crystal & case & theory & remark & result \\
\hline
amorphous Si$_3$N$_4$ with 4.3×10¹⁴ cm⁻² NH$_2$ and 4.3×10¹⁴ cm⁻² NH & reaction N-H* + MoCl5 → N-MoCl4* + HCl at a full inhibitor layer of acetylacetone (enol) (bound by Hacac + NH2* → C5H7O2* + NH3; 3.4 per nm²), in-plane cell area 1.16 nm², pressure of the gas 10 Pa & transition-state theory on optB88-vdW//r2SCAN+rVV10 & not checked against measurements; from a constrained structure, not a true saddle; its edge-sharing tetrahedra may be unusually reactive; one patch of a glass that a learned potential made; the final products' energy is unknown; the slab has a lower form; with estimated vibrations & log10 of the net rate per site in s⁻¹, ignoring competing reactions (250 °C) -48.2; log10 of the net rate per site in s⁻¹, ignoring competing reactions (400 °C) -37.8; log10 of the net rate per site in s⁻¹, ignoring competing reactions (550 °C) -31.3 \\
amorphous SiO2 with 4.1 OH per nm² & reaction O-H* + SiH2(NEt2)2 → O-SiH(NEt2)2* + H2 (SiH2(NEt2)2 = bis(diethylamino)silane), 1.45 nm² cell, gas at 10 Pa & transition-state theory on r2SCAN+rVV10 & this method missed its lab check on sticking probabilities; one patch of a glass that a learned potential made; the adsorbed and transition states count from slightly different forms of the surface; the slab has a lower form; with estimated vibrations & log10 of the net rate per site in s⁻¹, ignoring competing reactions (150 °C) -7.3; log10 of the net rate per site in s⁻¹, ignoring competing reactions (250 °C) -6.7; log10 of the net rate per site in s⁻¹, ignoring competing reactions (350 °C) -6.3; log10 of the net rate per site in s⁻¹, ignoring competing reactions (450 °C) -6.0 \\
bare ruthenium(0001) & reaction Ru(cymene)(chd) → C16H21Ru* + H* (by C-H scission; Ru(cymene)(chd) = (1,3-cyclohexadiene)(p-cymene)ruthenium) at a full inhibitor layer of (dimethylamino)trimethylsilane (bound by SiMe3(NMe2) → SiC5H14N* + ½ H2; 1.9 per nm²), in-plane cell area 1.57 nm², pressure of the gas 10 Pa & transition-state theory on rev-vdW-DF2//r2SCAN+rVV10 & not checked against measurements; assumes that the H is carried off; the inhibitors move aside, over an unknown barrier; with estimated vibrations & log10 of the net rate per site in s⁻¹, ignoring competing reactions (150 °C) -14.1; log10 of the net rate per site in s⁻¹, ignoring competing reactions (250 °C) -11.9; log10 of the net rate per site in s⁻¹, ignoring competing reactions (350 °C) -10.4 \\
amorphous Al$_2$O$_3$ with 7.2 OH/nm² & reaction C4H10O3P* + H* → BuPO3H2 at a full inhibitor layer of butylphosphonic acid (bound by BuPO3H2 + OH* → PC4H10O3* + H2O; 5.4 per nm²), slab cell with a surface area of 1.11 nm² & transition-state theory on rev-vdW-DF2//r2SCAN+rVV10 & r2SCAN+rVV10 missed its lab check on layers' densities and losses; a higher saddle may lie on the way; one patch of a glass that a learned potential made; other bonds change too; the loss may only thin the layer; the slab has a lower form & log10 of the net rate per site in s⁻¹, ignoring competing reactions (150 °C) 0.3; log10 of the net rate per site in s⁻¹, ignoring competing reactions (250 °C) 2.8; log10 of the net rate per site in s⁻¹, ignoring competing reactions (350 °C) 4.4; log10 of the net rate per site in s⁻¹, ignoring competing reactions (450 °C) 5.6 \\
amorphous HfO$_2$ with 6.7 OH/nm² & reaction O-H* + HfCl4 → O-HfCl3* + HCl at a full inhibitor layer of ethanethiol (bound by EtSH + OH* → C2H5S* + H2O; 3.3 per nm²), in-plane cell area 1.19 nm², pressure of the gas 10 Pa & transition-state theory on HSE06-D3(BJ)//r2SCAN+rVV10 & not checked against measurements; from a constrained structure, not a true saddle; one patch of a glass that a learned potential made; the separated products may be too high; with estimated vibrations & log10 of the net rate per site in s⁻¹, ignoring competing reactions (150 °C) 4.1; log10 of the net rate per site in s⁻¹, ignoring competing reactions (250 °C) 4.1; log10 of the net rate per site in s⁻¹, ignoring competing reactions (350 °C) 4.1 \\
bare copper(111) & reaction CoCp2 → Co(C5H5)* + C5H5* (CoCp2 = bis(cyclopentadienyl)cobalt) at a full inhibitor layer of acetylacetone (enol) (bound by Hacac → C5H7O2* + ½ H2; 2.7 per nm²), in-plane cell area 1.48 nm², pressure of the gas 10 Pa & transition-state theory on rev-vdW-DF2//r2SCAN+rVV10 & not checked against measurements; a spectator ligand has slipped on or left its metal; from a constrained structure, not a true saddle; the inhibitors move aside, over an unknown barrier; the product can fall back, so it assumes a further step that takes 1 s; with estimated vibrations & log10 of the net rate per site in s⁻¹, ignoring competing reactions (150 °C) -15.6; log10 of the net rate per site in s⁻¹, ignoring competing reactions (250 °C) -13.6; log10 of the net rate per site in s⁻¹, ignoring competing reactions (350 °C) -13.7 \\
bare molybdenum(110) & reaction C5H7O2* + H2O → Hacac + OH* at a full inhibitor layer of acetylacetone (enol) (bound by Hacac → C5H7O2* + ½ H2; 3.3 per nm²), in-plane cell area 1.54 nm², pressure of the gas 10 Pa & transition-state theory on rev-vdW-DF2//r2SCAN+rVV10 & r2SCAN+rVV10 missed its lab check on layers' densities and losses; a higher saddle may lie on the way; includes a rearrangement of the surface; the loss may only thin the layer; the reference surface relaxed to a lower form; with estimated vibrations & log10 of the net rate per site in s⁻¹, ignoring competing reactions (150 °C) -10.8; log10 of the net rate per site in s⁻¹, ignoring competing reactions (250 °C) -7.1; log10 of the net rate per site in s⁻¹, ignoring competing reactions (350 °C) -4.7; log10 of the net rate per site in s⁻¹, ignoring competing reactions (450 °C) -3.1 \\
bare W(110) & reaction Hf(NMe2)4 → C8H23HfN4* + H* (by C-H scission; Hf(NMe2)4 = tetrakis(dimethylamido)hafnium) at a full inhibitor layer of pyridine (bound by pyridine → C5H4N* + ½ H2; 4.7 per nm²), 1.48 nm² cell, gas at 10 Pa & transition-state theory on optB88-vdW//r2SCAN+rVV10 & not checked against measurements; assumes that the H is carried off; the inhibitors move aside, over an unknown barrier; with estimated vibrations & log10 of the net rate per site in s⁻¹, ignoring competing reactions (150 °C) -23.8; log10 of the net rate per site in s⁻¹, ignoring competing reactions (250 °C) -20.5; log10 of the net rate per site in s⁻¹, ignoring competing reactions (350 °C) -18.3 \\